1. palladium replacing one aluminum atom in the outermost layer of the (110) surface of NiAl terminated by aluminum and nickel: RPBE on rescaled rev-vdW-DF2 geometries (remark: the same calculation in rev-vdW-DF2 missed its lab check on pure metals) substitutional formation energy E_form (Pd supplied by solid palladium, Al removed to solid aluminum) 0.74 eV, energy change on moving the impurity to this site from an equivalent site 4.2 Å below the surface -0.03 eV
2. bare Cu(111) slab, (cyclopentadienyl)tris(dimethylamido)hafnium adsorbed on a full inhibitor layer of pivalic acid (bound by tBuCOOH → C5H9O2* + ½ H2; 3.4 per nm²), 10 Pa gas pressure, 1.48 nm² cell: transition-state theory on r2SCAN+rVV10 (remark: not checked against measurements; with estimated vibrations) log10 θ_mol,eq (fractional, non-reactive) at 250 °C -10.1
3. C at the asymmetric 70° grain boundary (10 -6 -4 1)/(8 -6 -2 -9) in hcp Ru, lowest arrangement found, 7.94 solute atoms per nm²: LAK + Landauer transport (remark: the same calculation in r2SCAN missed its lab check on pure metals' clean boundaries; the solute changed the boundary's structure) change in specific resistance relative to the clean grain boundary 0.114 fΩ m², RA product 0.879 fΩ m², electron reflection coefficient R (mean), (10 -6 -4 1) side incidence 55.5 %, electron reflection coefficient R (mean), (8 -6 -2 -9) side incidence 60.8 %, specific Landauer conductance (per unit area) 0.6612 ×10¹⁵ S/m²
4. initially bare diamond(100), with symmetric dimers (2×1), after adsorbing 19.8 F per nm², removal of one surface atom as CF4(g), 1.01 nm² cell: HSE06//r2SCAN+rVV10 (remark: not checked against measurements; a rebuilt layer, which a real surface needn't reach; an upper bound; r2SCAN+rVV10's magnetism here may be an artefact; this coverage is unstable against its neighbours, or a lower structure was missed) ΔE_rem (minimum over sites found, any ligands supplied by the surface) -1.39 eV
5. Ge-Si bond-breaking step in wet etching of SiGe (modeled by the GeHF2-SiH3 cluster) by liquid water, 3 additional explicit water molecules, pure water, associative mechanism: LC-ωPBE-D3(BJ)/SMD//B3LYP-D4 (remark: this method missed its lab check; the change with temperature is unreliable; ωB97M-V's barriers for Ge and SiGe are far above those from measured etch rates) log10(k_Eyring/s⁻¹) per bond at 80 °C in pure water -13.9, log10(k_Eyring/s⁻¹) per bond at 160 °C in pure water -10.3
6. polar orthorhombic (Pca21) HfO2 with Y on 6.25% of the cation sites and Nb on 6.25% of the cation sites, stress-free, one quasi-random Hf28Y2Nb2O64 cell, single domain, axis 1 the long one and 3 along the polarization as counted from fluorite: DFT (r2SCAN) (remark: not checked against measurements) elastic stiffness C11 363 GPa, elastic stiffness C22 403 GPa, elastic stiffness C33 396 GPa, elastic stiffness C23 130 GPa, elastic stiffness C13 105 GPa, elastic stiffness C12 138 GPa
7. substitutional Zn at a lattice site 4.0 Å below the ferromagnetic Ni(111) surface: rev-vdW-DF2 (remark: this method missed its lab check on pure metals) substitution energy of Zn for Ni relative to solid Zn and ferromagnetic bulk Ni -0.39 eV
8. a-In-Ga-Zn-O (In:Ga:Zn = 1:3:2) containing an H_i defect, site-averaged: HSE06 (relaxed in HSE06) + transition-state theory with r2SCAN prefactors (remark: a learned potential made the glass; not checked against measurements; in r2SCAN it would probably ionise first at some sites; a larger cell would probably lower r2SCAN's barrier at some sites) log10(k/s⁻¹) for the lowest-barrier M–H → hydroxyl conversion at 100 °C, q = -1 -0.9, log10(k/s⁻¹) for the lowest-barrier M–H → hydroxyl conversion at 250 °C, q = -1 3.0, log10(k/s⁻¹) for the lowest-barrier M–H → hydroxyl conversion at 400 °C, q = -1 5.3
9. β-Si3N4, carbon substitutional on silicon, charge -3, spin 1/2, about C1 symmetry, nucleus: N with 1 C at 1.45 Å and 2 Si at 1.74 Å, 1.45 Å from the atom with the most spin: DD-PBE0 on HSE06 geometries (remark: this charge is never the stable one) ¹⁴N isotropic hyperfine coupling constant -2.69 MHz, dipolar hyperfine coupling T of ¹⁴N (A∥ = A_iso + 2T) 3.79 MHz, CQ(¹⁴N) -3.08 MHz, spin density integrated over the atom's Voronoi cell 0.075 electrons
10. gas-phase dissociation n-C3F7 → CF3CF2CF + F, parent molecule: heptafluoropropyl radical: B2GP-PLYP-D3(BJ)//ωB97X-D3(BJ) (remark: not checked against measurements) BDE(0 K) 4.82 eV
11. aqueous [Ti(C4H6NO4)(OH)3(H2O)], distorted octahedral, singlet, ligand bound by 1 amine N and 1 carboxyl O, protonated at carboxyl O; ligand, in any protonation state: L-aspartate: ωB97M-V/SMD//B3LYP-D4 with no outer waters intrinsic atomic orbital (IAO) charge of the Ti atom 1.46 e, intrinsic atomic orbital charge on the L-aspartate ligand -0.40 e, net IAO charge on the coordinated water molecule 0.09 e, average IAO charge per hydroxide ligand -0.39 e, most positive IAO partial charge among the hydrogen atoms 0.440 e
12. the reaction CCCHCHCCHO* → CCCHCHCCO* + H* on Mo(111): RPBE//rev-vdW-DF2 (remark: not checked against measurements) reaction energy relative to isolated adsorbed species, without coadsorbate interactions -0.53 eV
13. hydroxylated monoclinic HfO2(-111), with 2.3 terminal OH and 2.3 bridging OH per nm², surface Hf atom (bonded to 6 O, and to F of the adsorbate; 1.7 Å below the adsorbate-free surface's top heavy atom; one of 2 alike) beside reacted ClF3 (split into ClF2 (on Hf) and F (on Hf)), coverage 0.76 per nm²: HSE06 ΔSCF on r2SCAN+rVV10 geometries (remark: its lab check passed, but had no case like this; its calibration, in a metal, may not carry over; other products may be lower; less sure for a transition metal in a compound) Hf 4f7/2 XPS binding energy referred to the vacuum level of the surface before adsorption and calibrated to a single measured peak 21.49 eV
14. Si(100)-(2×1), with one H on each dimer atom, etch step F2(g) → 2 F (together on a further Si), with the surface's Si-Si and Si-H parted (the first reaction of F2 near the Si-Si dimer bond of (*Si)2(*SiH)SiF), 1.18 nm² cell: r2SCAN+rVV10 (remark: not checked against measurements; other bonds change too) reaction energy ΔEr from the isolated reactants to the product -7.51 eV
15. MnP-type NiSi, copper substitutional on nickel: DFT-PBEsol (remark: not checked against measurements) algebraically smallest eigenvalue of Pij, the elastic dipole tensor (positive if the crystal expands) 1.6 eV, median of the three elastic dipole tensor eigenvalues (positive when the crystal tends to expand) 3.1 eV, elastic dipole tensor, max. principal value (> 0 for expansion) 3.5 eV
16. In-Ga-Zn oxide (amorphous, 1:2:1 metal atomic ratio), O atom (bonded to 1 In, 1 Ga and 1 Zn; 3.23 Å from the defect) at an O vacancy (charge +2; the missing O was bonded to 3 In; nearest metals In at 2.3 Å, In at 2.5 Å, In at 2.7 Å, Ga at 3.3 Å and Ga at 3.9 Å): HSE06 on r2SCAN geometries (remark: such values missed their lab check; a learned potential made the glass) electric quadrupole coupling constant C_Q of the O-17 nucleus 5.63 MHz
17. near-interfacial H_i defect in an a-HfO2/a-SiO2 stack, depth of 4.0 Å in amorphous SiO2 from interface 2, 1 O neighbor(s) in charge state +1, 1 Si neighbor(s) in charge state -1: DFT (r2SCAN) (remark: one site in one model; includes a wider rearrangement of the stack; its depth differs with its charge; the same calculation in HSE06 missed its lab check) defect level (+1/-1) above EV of a-HfO2 3.00 eV
18. gaseous SiF3(Me-amd), name: (N,N'-dimethylacetamidinato)trifluorosilane: PBE0-D3(BJ)//ωB97X-D3(BJ) (remark: not checked against measurements; the ion is at best metastable) E(neutral) − E(anion) at the anion's equilibrium geometry 1.40 eV
19. TiSi2 in Fddd, free-standing [001] nanowire (d = 0.79 nm), a < b < c setting, 30 atoms per wire unit cell, composition Ti10Si20: DFT (r2SCAN) (remark: partly reconstructed from the ideal cut) smearing-broadened DOS(EF) for an in-gap Fermi level 0.106 states/(eV atom)
20. a shorted capacitor of wurtzite GaN (0001) between B-ended ZrB2(0001) electrodes, 8 cation planes thick, AlB2-type ZrB2 strained to fit the film, abrupt single-domain model: r2SCAN+rVV10 (remark: not checked against measurements; a band edge is near the Fermi level in r2SCAN+rVV10, so carriers may spill into the film) P⊥ (E = 0, mid-film structure, vs. layered hexagonal) 136.8 μC/cm²
21. SnH(AsH3)⁻ + H dissociation channel of electron attachment to an isolated SnH2(AsH3) molecule: B2GP-PLYP-D3(BJ)//ωB97X-D3(BJ) (remark: not checked against measurements) thermodynamic threshold energy at 0 K 1.85 eV
22. gaseous Ru(allyl)2(cod), name: bis(allyl)(1,5-cyclooctadiene)ruthenium: binary-encounter-Bethe (BEB) theory on Hartree-Fock orbitals with an ωB97M-V threshold (remark: not checked against measurements; Hartree-Fock's electronic state may differ from DFT's) electron-impact ionization rate constant (Maxwellian EEDF, Te = 2 eV) 1.5e-15 m³/s, electron-impact ionization rate constant (Maxwellian EEDF, Te = 3 eV) 1e-14 m³/s, electron-impact ionization rate constant (Maxwellian EEDF, Te = 5 eV) 5.8e-14 m³/s, electron-impact ionization rate constant (Maxwellian EEDF, Te = 10 eV) 2.8e-13 m³/s
23. lone antimony adatom on suspended monolayer 1H-TaS2 with one oxygen dopant replacing an S atom of the upper face: r2SCAN+rVV10 on rev-vdW-DF2 geometries (remark: not checked against measurements; noisy, as this method makes the sheet falsely magnetic) penetration barrier from above, relative to the landing site 4.53 eV, crossing barrier from the lower face to the upper face, with the landed adatom as initial state 4.63 eV
24. interstitial hydrogen in low-density amorphous InGaZnO4 (4.75 g/cm³), EF at the CBM, referenced to ½H2: HISS (remark: a learned potential made the glass; not checked against measurements) sample-to-sample standard deviation of the lowest-energy-site formation energy, charge state +1 0.17 eV, std. dev. over samples of E_form at the lowest-energy site (charge -1, hydride sites only at charge -1) 0.15 eV